Simulation summary

We ran ωB97X-D3(BJ) on gaseous CrOF4⁺ (doublet, rearranged, cation of: tetrafluorooxochromium) and found that its Cr-O distance is 1.934 Å and its shortest Cr-F distance is 1.662 Å.
We ran PBE0-D3(BJ) on gaseous CrO2(NEt2)2 and found that its Cr-O distance (centre to ligand) is 1.563 Å, its Cr-N distance (centre to ligand) is 1.797 Å, its intrinsic atomic orbital charge on the central Cr is 1.39 e and its Bader charge on the central Cr is 2.06 e.